Simulation summary

At the scalar-relativistic ωB97M-V level, an isolated neutral Ga–Tl atom pair (lowest electronic state found, relative to the separated-atom limit) (remark: not checked against measurements) shows an interaction energy at a separation of 0.35 Å of 8704.5 eV, an interaction energy at a separation of 0.4 Å of 5985.3 eV, an interaction energy at a separation of 0.45 Å of 4234.0 eV, an interaction energy at a separation of 0.5 Å of 3032.3 eV, an interaction energy at a separation of 0.6 Å of 1596.7 eV and an interaction energy at a separation of 0.7 Å of 899.6 eV. According to scalar-relativistic r2SCAN, an isolated neutral Br–Hf atom pair (lowest electronic state found, relative to the separated-atom limit) (remark: not checked against measurements) has an interaction energy at a separation of 0.35 Å of 8637.9 eV, an interaction energy at a separation of 0.4 Å of 5873.8 eV, an interaction energy at a separation of 0.45 Å of 4134.3 eV, an interaction energy at a separation of 0.5 Å of 2974.9 eV, an interaction energy at a separation of 0.6 Å of 1563.2 eV and an interaction energy at a separation of 0.7 Å of 866.4 eV. According to scalar-relativistic r2SCAN, an isolated neutral F–Cs atom pair (lowest electronic state found, relative to the separated-atom limit) (remark: not checked against measurements) has an interaction energy at a separation of 0.2 Å of 8861.4 eV, an interaction energy at a separation of 0.25 Å of 5456.4 eV, an interaction energy at a separation of 0.3 Å of 3613.4 eV, an interaction energy at a separation of 0.35 Å of 2520.3 eV, an interaction energy at a separation of 0.4 Å of 1799.4 eV and an interaction energy at a separation of 0.45 Å of 1301.0 eV. According to scalar-relativistic CCSD(T), an isolated neutral Zr–Pd atom pair (lowest electronic state found, relative to the separated-atom limit) (remark: not checked against measurements; less sure, as one determinant describes the pair poorly) has an interaction energy at a separation of 2.2 Å of -2.875 eV. According to scalar-relativistic MP2, an isolated neutral Co–Sb atom pair (lowest electronic state found, relative to the separated-atom limit) (remark: not checked against measurements) has an interaction energy at a separation of 0.3 Å of 8611.4 eV, an interaction energy at a separation of 0.6 Å of 1117.7 eV, an interaction energy at a separation of 0.9 Å of 250.2 eV, an interaction energy at a separation of 1 Å of 159.3 eV, an interaction energy at a separation of 1.1 Å of 99.16 eV and an interaction energy at a separation of 2 Å of -0.312 eV. According to scalar-relativistic MP2, an isolated neutral Be–Ba atom pair (lowest electronic state found, relative to the separated-atom limit) (remark: not checked against measurements) has an interaction energy at a separation of 1 Å of 60.39 eV, an interaction energy at a separation of 1.1 Å of 42.25 eV, an interaction energy at a separation of 1.2 Å of 29.53 eV, an interaction energy at a separation of 2.2 Å of 1.963 eV, an interaction energy at a separation of 2.4 Å of 1.365 eV and an interaction energy at a separation of 2.6 Å of 0.864 eV. At the scalar-relativistic ωB97M-V level, an isolated neutral K–Hf atom pair (lowest electronic state found, relative to the separated-atom limit) (remark: not checked against measurements) shows an interaction energy at a separation of 0.3 Å of 7896.2 eV, an interaction energy at a separation of 0.35 Å of 5264.5 eV, an interaction energy at a separation of 0.4 Å of 3627.2 eV, an interaction energy at a separation of 0.45 Å of 2538.9 eV, an interaction energy at a separation of 0.5 Å of 1812.9 eV and an interaction energy at a separation of 0.6 Å of 993.6 eV. According to scalar-relativistic LDA, an isolated neutral Rh–Ag atom pair (lowest electronic state found, relative to the separated-atom limit) (remark: not checked against measurements) has an interaction energy at a separation of 0.35 Å of 8340.9 eV, an interaction energy at a separation of 0.4 Å of 5711.9 eV, an interaction energy at a separation of 0.45 Å of 4080.5 eV, an interaction energy at a separation of 0.5 Å of 3014.7 eV, an interaction energy at a separation of 0.6 Å of 1717.5 eV and an interaction energy at a separation of 0.7 Å of 984.9 eV. At the scalar-relativistic LDA level, an isolated neutral Sr–Re atom pair (lowest electronic state found, relative to the separated-atom limit) (remark: not checked against measurements) shows an interaction energy at a separation of 0.8 Å of 591.5 eV, an interaction energy at a separation of 0.9 Å of 361.8 eV and an interaction energy at a separation of 1 Å of 223.8 eV. At the scalar-relativistic r2SCAN level, an isolated neutral B–In atom pair (lowest electronic state found, relative to the separated-atom limit) (remark: not checked against measurements) shows an interaction energy at a separation of 0.125 Å of 11138.5 eV, an interaction energy at a separation of 0.15 Å of 8113.6 eV, an interaction energy at a separation of 0.2 Å of 4794.3 eV, an interaction energy at a separation of 0.25 Å of 3024.9 eV, an interaction energy at a separation of 0.3 Å of 1987.6 eV and an interaction energy at a separation of 0.35 Å of 1361.2 eV. According to scalar-relativistic Hartree-Fock, an isolated neutral Si–Te atom pair (lowest electronic state found, relative to the separated-atom limit) (remark: not checked against measurements) has an interaction energy at a separation of 1.2 Å of 58.48 eV, an interaction energy at a separation of 1.3 Å of 39.88 eV, an interaction energy at a separation of 1.4 Å of 26.57 eV, an interaction energy at a separation of 1.5 Å of 16.96 eV, an interaction energy at a separation of 1.6 Å of 10.10 eV and an interaction energy at a separation of 1.8 Å of 2.063 eV. At the scalar-relativistic ωB97M-V level, an isolated neutral Kr–Mo atom pair (lowest electronic state found, relative to the separated-atom limit) (remark: not checked against measurements) shows an interaction energy at a separation of 2.2 Å of 2.157 eV, an interaction energy at a separation of 2.4 Å of 1.150 eV, an interaction energy at a separation of 2.6 Å of 0.599 eV, an interaction energy at a separation of 2.8 Å of 0.327 eV, an interaction energy at a separation of 3 Å of 0.190 eV and an interaction energy at a separation of 3.25 Å of 0.105 eV. At the scalar-relativistic LDA level, an isolated neutral Sr–Tl atom pair (lowest electronic state found, relative to the separated-atom limit) (remark: not checked against measurements; lacks spin-orbit coupling, which matters here) shows an interaction energy at a separation of 1.1 Å of 175.9 eV, an interaction energy at a separation of 1.2 Å of 116.9 eV, an interaction energy at a separation of 1.3 Å of 79.12 eV, an interaction energy at a separation of 1.4 Å of 54.31 eV, an interaction energy at a separation of 1.5 Å of 37.69 eV and an interaction energy at a separation of 1.6 Å of 26.25 eV. According to scalar-relativistic CCSD(T), an isolated neutral Li–Zn atom pair (lowest electronic state found, relative to the separated-atom limit) (remark: not checked against measurements) has an interaction energy at a separation of 0.07 Å of 10996.0 eV, an interaction energy at a separation of 0.1 Å of 6442.8 eV, an interaction energy at a separation of 0.125 Å of 4499.3 eV, an interaction energy at a separation of 0.15 Å of 3283.9 eV, an interaction energy at a separation of 0.2 Å of 1883.2 eV and an interaction energy at a separation of 0.25 Å of 1154.6 eV. At the scalar-relativistic LDA level, an isolated neutral N–Ge atom pair (lowest electronic state found, relative to the separated-atom limit) (remark: not checked against measurements) shows an interaction energy at a separation of 0.9 Å of 51.68 eV, an interaction energy at a separation of 1 Å of 28.63 eV, an interaction energy at a separation of 1.1 Å of 14.04 eV, an interaction energy at a separation of 1.2 Å of 5.090 eV, an interaction energy at a separation of 1.3 Å of -0.185 eV and an interaction energy at a separation of 1.4 Å of -3.107 eV. At the scalar-relativistic PBE0 level, an isolated neutral Be–Na atom pair (lowest electronic state found, relative to the separated-atom limit) (remark: not checked against measurements) shows an interaction energy at a separation of 0.05 Å of 9150.9 eV, an interaction energy at a separation of 0.07 Å of 5874.5 eV, an interaction energy at a separation of 0.1 Å of 3533.4 eV, an interaction energy at a separation of 0.125 Å of 2494.8 eV, an interaction energy at a separation of 0.15 Å of 1837.0 eV and an interaction energy at a separation of 0.2 Å of 1088.6 eV. According to scalar-relativistic PBE0, an isolated neutral Nb–Cd atom pair (lowest electronic state found, relative to the separated-atom limit) (remark: not checked against measurements) has an interaction energy at a separation of 2.2 Å of 1.487 eV, an interaction energy at a separation of 2.4 Å of 0.341 eV, an interaction energy at a separation of 2.6 Å of -0.163 eV and an interaction energy at a separation of 2.8 Å of -0.363 eV. According to scalar-relativistic LDA, an isolated pair of neutral Ne and Sc atoms (lowest electronic state found, relative to the separate atoms) (remark: not checked against measurements) has an interaction energy at a separation of 2.6 Å of 0.045 eV, an interaction energy at a separation of 2.8 Å of 0.013 eV, an interaction energy at a separation of 3 Å of -0.008 eV and an interaction energy at a separation of 3.25 Å of -0.023 eV. At the scalar-relativistic Hartree-Fock level, an isolated neutral Ca–Lu atom pair (lowest electronic state found, relative to the separated-atom limit) (remark: not checked against measurements) shows an interaction energy at a separation of 0.3 Å of 8147.2 eV, an interaction energy at a separation of 0.35 Å of 5423.0 eV, an interaction energy at a separation of 0.4 Å of 3725.6 eV, an interaction energy at a separation of 0.45 Å of 2597.0 eV, an interaction energy at a separation of 0.5 Å of 1848.9 eV and an interaction energy at a separation of 0.6 Å of 1009.7 eV. According to scalar-relativistic PBE0, an isolated neutral Se–Sr atom pair (lowest electronic state found, relative to the separated-atom limit) (remark: not checked against measurements) has an interaction energy at a separation of 1.3 Å of 51.84 eV, an interaction energy at a separation of 1.4 Å of 35.22 eV, an interaction energy at a separation of 1.5 Å of 23.95 eV, an interaction energy at a separation of 1.6 Å of 16.01 eV, an interaction energy at a separation of 1.8 Å of 5.893 eV and an interaction energy at a separation of 2 Å of 0.491 eV. According to scalar-relativistic CCSD(T), an isolated neutral Na–S atom pair (lowest electronic state found, relative to the separated-atom limit) (remark: not checked against measurements) has an interaction energy at a separation of 0.125 Å of 9077.7 eV, an interaction energy at a separation of 0.15 Å of 6692.9 eV, an interaction energy at a separation of 0.2 Å of 3941.7 eV, an interaction energy at a separation of 0.25 Å of 2478.9 eV, an interaction energy at a separation of 0.3 Å of 1649.0 eV and an interaction energy at a separation of 0.35 Å of 1156.3 eV. According to scalar-relativistic PBE0, an isolated neutral He–Ne atom pair (lowest electronic state found, relative to the separated-atom limit) (remark: the same calculation in r2SCAN missed its lab check on noble gases' repulsion below 80 eV) has an interaction energy at a separation of 0.05 Å of 4238.1 eV, an interaction energy at a separation of 0.07 Å of 2733.0 eV, an interaction energy at a separation of 0.1 Å of 1661.3 eV, an interaction energy at a separation of 0.125 Å of 1185.4 eV, an interaction energy at a separation of 0.15 Å of 880.1 eV and an interaction energy at a separation of 0.2 Å of 521.1 eV. At the scalar-relativistic PBE0 level, an isolated neutral Cr–Rh atom pair (lowest electronic state found, relative to the separated-atom limit) (remark: not checked against measurements) shows an interaction energy at a separation of 1.2 Å of 36.35 eV, an interaction energy at a separation of 1.3 Å of 20.61 eV, an interaction energy at a separation of 1.4 Å of 11.34 eV, an interaction energy at a separation of 1.5 Å of 6.023 eV, an interaction energy at a separation of 1.6 Å of 2.692 eV and an interaction energy at a separation of 1.8 Å of -0.262 eV. According to scalar-relativistic CCSD(T), an isolated neutral Ni–Tc atom pair (lowest electronic state found, relative to the separated-atom limit) (remark: not checked against measurements) has an interaction energy at a separation of 0.7 Å of 546.4 eV and an interaction energy at a separation of 1.5 Å of 7.719 eV. According to scalar-relativistic MP2, an isolated neutral Rh–Tl atom pair (lowest electronic state found, relative to the separated-atom limit) (remark: not checked against measurements; lacks spin-orbit coupling, which matters here) has an interaction energy at a separation of 1.1 Å of 193.3 eV, an interaction energy at a separation of 1.2 Å of 125.5 eV, an interaction energy at a separation of 1.3 Å of 81.23 eV, an interaction energy at a separation of 1.4 Å of 51.86 eV, an interaction energy at a separation of 1.5 Å of 32.28 eV and an interaction energy at a separation of 1.6 Å of 19.51 eV. According to scalar-relativistic CCSD(T), an isolated pair of neutral S and As atoms (lowest electronic state found, relative to the separate atoms) (remark: not checked against measurements) has an interaction energy at a separation of 1.5 Å of 5.278 eV, an interaction energy at a separation of 1.6 Å of 1.174 eV, an interaction energy at a separation of 1.8 Å of -2.738 eV and an interaction energy at a separation of 2 Å of -3.680 eV. According to scalar-relativistic MP2, an isolated pair of neutral Mo and Hg atoms (lowest electronic state found, relative to the separate atoms) (remark: not checked against measurements) has an interaction energy at a separation of 2.4 Å of 0.488 eV, an interaction energy at a separation of 2.6 Å of -0.066 eV and an interaction energy at a separation of 2.8 Å of -0.252 eV. At the scalar-relativistic CCSD(T) level, an isolated neutral Be–Cr atom pair (lowest electronic state found, relative to the separated-atom limit) (remark: not checked against measurements) shows an interaction energy at a separation of 0.3 Å of 896.6 eV, an interaction energy at a separation of 0.35 Å of 613.1 eV, an interaction energy at a separation of 0.4 Å of 436.2 eV, an interaction energy at a separation of 0.45 Å of 321.3 eV, an interaction energy at a separation of 0.5 Å of 243.1 eV and an interaction energy at a separation of 0.6 Å of 144.0 eV. At the scalar-relativistic LDA level, an isolated pair of neutral Mo and In atoms (lowest electronic state found, relative to the separate atoms) (remark: not checked against measurements) shows an interaction energy at a separation of 1.4 Å of 43.22 eV, an interaction energy at a separation of 1.5 Å of 28.40 eV, an interaction energy at a separation of 1.6 Å of 18.29 eV, an interaction energy at a separation of 1.8 Å of 7.013 eV, an interaction energy at a separation of 2 Å of 2.112 eV and an interaction energy at a separation of 2.2 Å of -0.317 eV. At the scalar-relativistic r2SCAN level, an isolated neutral Br–Sb atom pair (lowest electronic state found, relative to the separated-atom limit) (remark: not checked against measurements) shows an interaction energy at a separation of 1.3 Å of 62.04 eV, an interaction energy at a separation of 1.4 Å of 41.32 eV, an interaction energy at a separation of 1.5 Å of 26.96 eV, an interaction energy at a separation of 1.6 Å of 16.99 eV, an interaction energy at a separation of 1.8 Å of 5.371 eV and an interaction energy at a separation of 2 Å of 0.068 eV. According to scalar-relativistic CCSD(T), an isolated neutral K–I atom pair (lowest electronic state found, relative to the separated-atom limit) (remark: not checked against measurements) has an interaction energy at a separation of 1.5 Å of 31.57 eV, an interaction energy at a separation of 1.6 Å of 22.72 eV, an interaction energy at a separation of 1.8 Å of 11.25 eV, an interaction energy at a separation of 2 Å of 4.470 eV, an interaction energy at a separation of 2.2 Å of 0.550 eV and an interaction energy at a separation of 2.4 Å of -1.611 eV. At the scalar-relativistic LDA level, an isolated neutral Li–Be atom pair (lowest electronic state found, relative to the separated-atom limit) (remark: not checked against measurements) shows an interaction energy at a separation of 0.25 Å of 259.7 eV, an interaction energy at a separation of 0.3 Å of 184.1 eV, an interaction energy at a separation of 0.35 Å of 133.1 eV, an interaction energy at a separation of 0.4 Å of 97.71 eV, an interaction energy at a separation of 0.45 Å of 72.76 eV and an interaction energy at a separation of 0.5 Å of 54.96 eV.